{"compound": "cubic strontium calcium germanide SrCaGe", "space_group": "No. 216", "method": "HSE06 hybrid DFT", "formation energy [eV per atom]": -0.59}
{"compound": "orthorhombic titanium tantalum carbide TiTa2C2", "space_group": "No. 71", "method": "GGA-PBEsol", "formation energy [eV per atom]": -0.72}
{"compound": "Be2CdZnSe4", "space_group": "R3m", "method": "DFT-LDA", "formation energy [eV per atom]": -0.63}
{"compound": "monoclinic intermetallic Zr3Au6Fe2Co", "space_group": "No. 12", "method": "PET-OMat-S (machine-learned potential)", "formation energy [eV per atom]": -0.20}